Computed values

Within HSE06 + Boltzmann transport with a constant mean free path, hexagonal ZrCuGa (space group P63/mmc, no. 194) (r²SCAN geometry) (remark: the same calculation in r2SCAN missed its lab check; the lattice has imaginary phonons at 295 K in one or more functionals) is found to have an apparent carrier density 1/(e·abs(⟨RH⟩)) at 295 K of 2.71 ×10²² cm⁻³ and a 295 K Hall mobility per nm of MFP of 1.89 cm² V⁻¹ s⁻¹. Within LAK + Boltzmann transport with a constant mean free path, orthorhombic Lu3Ni2Ge3 (space group Cmcm, no. 63) (r2SCAN-relaxed structure, a < b < c) (remark: the same calculation in r2SCAN missed its lab check; so anisotropic that a polycrystal's value can lie far from the mean) is found to have an apparent carrier density 1/(e·abs(⟨RH⟩)) at 295 K of 1.19 ×10²² cm⁻³ and a 295 K Hall mobility per nm of MFP of 1.78 cm² V⁻¹ s⁻¹. Within PBEsol + Boltzmann transport with a constant mean free path, cubic Ti3AuH3 (space group Pm-3n, no. 223) (r²SCAN geometry) (remark: the same calculation in r2SCAN missed its lab check) is found to have an apparent carrier density 1/(e·abs(⟨RH⟩)) at 295 K of 2.06 ×10²² cm⁻³ and a 295 K Hall mobility per nm of MFP of 2.03 cm² V⁻¹ s⁻¹. monoclinic Ba3Cd2As4 (space group C2/m, no. 12) (r2SCAN-optimized geometry with lattice parameters b < c < a) was studied in PBEsol + Boltzmann transport with a constant mean free path (remark: the same calculation in r2SCAN missed its lab check; without dispersion, so weakly bound layers or chains may lie too far apart; its Fermi surface is small, so slight doping could change this greatly; it has a gap, or nearly one, in some functional, so may be no metal; so anisotropic that a polycrystal's value can lie far from the mean), where its apparent carrier density 1/(e·abs(⟨RH⟩)) at 295 K equals 0.0859 ×10²² cm⁻³ and its 295 K Hall mobility per nm of MFP equals 4.78 cm² V⁻¹ s⁻¹. orthorhombic TaNiTe2 (space group Pmna, no. 53) (r²SCAN geometry, cell setting with c < b < a) was studied in PBEsol + Boltzmann transport with a constant mean free path (remark: the same calculation in r2SCAN missed its lab check; without dispersion, so weakly bound layers or chains may lie too far apart; so anisotropic that a polycrystal's value can lie far from the mean), where its apparent carrier density 1/(e·abs(⟨RH⟩)) at 295 K equals 2.65 ×10²² cm⁻³ and its 295 K Hall mobility per nm of MFP equals 0.643 cm² V⁻¹ s⁻¹. hexagonal Bi2Ta3S6 (space group P63/mcm, no. 193) (r²SCAN geometry) was studied in LAK + Boltzmann transport with a constant mean free path (remark: the same calculation in r2SCAN missed its lab check), where its apparent carrier density 1/(e·abs(⟨RH⟩)) at 295 K equals 0.411 ×10²² cm⁻³ and its 295 K Hall mobility per nm of MFP equals 4.34 cm² V⁻¹ s⁻¹. RhBi2 (space group P-1) (r2SCAN structure, axes a < b < c) was studied in LAK + Boltzmann transport with a constant mean free path (remark: the same calculation in r2SCAN missed its lab check; without dispersion, so weakly bound layers or chains may lie too far apart), where its apparent carrier density 1/(e·abs(⟨RH⟩)) at 295 K equals 0.469 ×10²² cm⁻³ and its 295 K Hall mobility per nm of MFP equals 1.61 cm² V⁻¹ s⁻¹. Within LAK + Boltzmann transport with a constant mean free path, Lu2Ni2In (space group P4/mbm) (r2SCAN structure) (remark: the same calculation in r2SCAN missed its lab check) is found to have an apparent carrier density 1/(e·abs(⟨RH⟩)) at 295 K of 11.0 ×10²² cm⁻³ and a 295 K Hall mobility per nm of MFP of 0.351 cm² V⁻¹ s⁻¹. Within HSE06 + Boltzmann transport with a constant mean free path, LaAl4 (space group I4/mmm) (r2SCAN structure) (remark: the same calculation in r2SCAN missed its lab check) is found to have an apparent carrier density 1/(e·abs(⟨RH⟩)) at 295 K of 2.21 ×10²² cm⁻³ and a 295 K Hall mobility per nm of MFP of 2.12 cm² V⁻¹ s⁻¹. Zr5Sn3C (space group P63/mcm) (r2SCAN structure) was studied in r2SCAN with spin–orbit coupling + Boltzmann transport with a constant mean free path (remark: the same calculation in r2SCAN missed its lab check; so anisotropic that a polycrystal's value can lie far from the mean), where its apparent carrier density 1/(e·abs(⟨RH⟩)) at 295 K equals 1.55 ×10²² cm⁻³ and its 295 K Hall mobility per nm of MFP equals 1.85 cm² V⁻¹ s⁻¹. Within LAK + Boltzmann transport with a constant mean free path, orthorhombic Re3B (space group Cmcm, no. 63) (structure optimized with r2SCAN, axes chosen so that b > c > a) (remark: the same calculation in r2SCAN missed its lab check; so anisotropic that a polycrystal's value can lie far from the mean) is found to have an apparent carrier density 1/(e·abs(⟨RH⟩)) at 295 K of 5.08 ×10²² cm⁻³ and a 295 K Hall mobility per nm of MFP of 1.31 cm² V⁻¹ s⁻¹. Within r2SCAN + Boltzmann transport with a constant mean free path, hexagonal Hf6NiSb2 (space group P-62m, no. 189) (r²SCAN geometry) (remark: this method missed its lab check; so anisotropic that a polycrystal's value can lie far from the mean) is found to have an apparent carrier density 1/(e·abs(⟨RH⟩)) at 295 K of 0.283 ×10²² cm⁻³.